DFT results

ferroelectric orthorhombic HfO2, defect pair of a native oxygen interstitial and a silicon atom occupying a hafnium lattice site, charge +1, spin 1/2, about C1 symmetry, nucleus: Hf with 8 O at 2.03 to 2.87 Å, 2.87 Å from the atom with the most spin by DD-PBE0 on HSE06 geometries (remark: the electron may be partly the host's own) => net spin on the atom (in its Voronoi cell) 0.000 electrons
4H-SiC (P63mc), B on Si's site next to Mg on Si's site, 4H polytype, charge -1, spin 1, on the quasi-cubic site of Si and the quasi-cubic site of Si, about C1 symmetry, nucleus: Si with 4 C at 1.88 to 1.90 Å, 1.88 Å from the atom with the most spin by DD-PBE0 on HSE06 geometries (remark: the ground state is unsure) => net spin on the atom (in its Voronoi cell) 0.008 electrons